Computed values

BaTlNaO₃ (C2/c) by r2SCAN+rVV10 → volume 16.0 Å³ per atom
full-Heusler Pd₂LiSi by r2SCAN meta-GGA → volume 12.9 Å³ per atom
SnBaN₂ (I4̄2d) by HSE06 hybrid DFT → computed least direct gap 2.51 eV
FeSc2O4 (I41/amd) by r2SCAN+U → largest atomic moment 3.41 μB, magnetisation 0.00 T, lead of parallel spins over the best other order -3 meV per magnetic atom
UBa₃N₄ (Fmm2) by r2SCAN+rVV10 → shear modulus 24 GPa, Young's modulus 65 GPa
Rh₂CeP₂ (P4/nmm) by r2SCAN meta-GGA → density 8.23 g/cm³, energy above competing phases -19 meV/atom, cohesive energy 5.56 eV/atom, states at Fermi level 0.59 per eV per atom
FeNi2Pt (I-4m2) by DFT (PBE) → density 12.26 g/cm³, energy above competing phases -6 meV/atom, cohesive energy 5.15 eV/atom, states at Fermi level 1.06 per eV per atom
Ir₆Lu₂B (P4/mmm) by r2SCAN meta-GGA → volume 15.1 Å³ per atom
FeSc₆Sb₂ (P6̄2m) by r2SCAN meta-GGA → density 4.73 g/cm³, cohesive energy 4.38 eV/atom, states at Fermi level 0.651 per eV per atom
VCaSrO₄ (I4mm) by r2SCAN+U → magnetic moment 0.00 μB per atom
Be₃FeMn₂ (R3̄m) by r2SCAN meta-GGA → density 5.30 g/cm³, energy above competing phases 52 meV/atom, cohesive energy 3.88 eV/atom, states at Fermi level 0.42 per eV per atom
CuNa₅O₂S (P4/mmm) by r2SCAN meta-GGA → density 2.43 g/cm³, energy above competing phases -14 meV/atom, cohesive energy 3.26 eV/atom
NASICON-type MnTi₄P₆O₂₄ by r2SCAN+U → density 3.04 g/cm³, energy above competing phases -13 meV/atom; vs experiment: density 3.083 g/cm³ (single crystal, calculated from X-ray cell, X-ray diffraction)
OsSmLi₆ (P4/mmm) by the learned potential PET-OMat, at its own relaxed structure and not DFT's → volume in a learned potential, at its own relaxed structure 20.07 Å³ per atom, formation energy in a learned potential, at its own relaxed structures 0.112 eV per atom, energy above rivals in a learned potential, at its own relaxed structures 160 meV per atom
Cr2S2BrCl (Pmm2) by r2SCAN+rVV10 fit to orders, mean field → mean-field Curie temperature by the fit to orders 323 K
InPt₂HfY (P4₂/mnm) by r2SCAN meta-GGA → density 12.61 g/cm³, energy above competing phases 79 meV/atom, cohesive energy 5.93 eV/atom, states at Fermi level 0.59 per eV per atom
MoVCl₆ (P6̄2m) by r2SCAN+U+rVV10 → formation energy -1.36 eV per atom
AcC₉ (P3̄m1) by r2SCAN+rVV10 → density 5.14 g/cm³, cohesive energy 7.41 eV/atom, states at Fermi level 0.20 per eV per atom
Ag₃K₃P₂ (R3̄m) by DFT (PBE) → density 3.81 g/cm³, energy above competing phases -50 meV/atom, cohesive energy 2.50 eV/atom
Co₅Ta₃B₂ (P4/mbm) by DFT (PBE) → density 12.43 g/cm³, energy above competing phases 76 meV/atom, cohesive energy 6.60 eV/atom, states at Fermi level 0.91 per eV per atom
BiSiS₃ (R3̄) by r2SCAN+rVV10 → density 4.55 g/cm³, energy above competing phases 51 meV/atom, cohesive energy 3.87 eV/atom
Sn₃Rh₄Li₂ (R3̄m) by r2SCAN meta-GGA → density 8.82 g/cm³, energy above competing phases 44 meV/atom, cohesive energy 4.36 eV/atom, states at Fermi level 0.52 per eV per atom
OsMnSr₂O₆ (C2/c), transition: Curie by PBE force theorem, Monte Carlo → Curie temperature by the force theorem 495 K
Mn₂Mg₂AsBr₅ (Cmmm) by r2SCAN+U+rVV10 → largest atomic moment 4.53 μB, magnetisation 0.00 T, lead of parallel spins over the best other order -21.2 meV per magnetic atom
TaNa₂CsS₄ (I4̄2m) by G0W0 with the Bethe-Salpeter equation (from r2SCAN) → computed optical gap by G0W0 and the Bethe-Salpeter equation 3.34 eV, energy of the lowest direct exciton by G0W0 and the Bethe-Salpeter equation 3.34 eV, computed binding energy of the exciton that the optical gap counts 1.23 eV
Sr3Pr4O9 (R3) by r2SCAN meta-GGA → formation energy -3.25 eV per atom
tribarium diantimonide (P3̄m1) by HSE06 hybrid DFT → computed least direct gap 1.13 eV
HgBiS₂Cl (Pnma) by r2SCAN+D3 → formation energy -0.57 eV per atom
KCN (Cmc21) by HSE06 hybrid DFT → computed band gap 0.00 eV
Cd₃AgKS₄ (Cm) by r2SCAN meta-GGA → formation energy -0.78 eV per atom
WVGdO₆ (P2₁) by r2SCAN meta-GGA → formation energy -2.88 eV per atom
TaWMoN (P4/nmm) by DFT (PBE) → density 14.71 g/cm³, energy above competing phases 0 meV/atom, cohesive energy 7.60 eV/atom, states at Fermi level 0.22 per eV per atom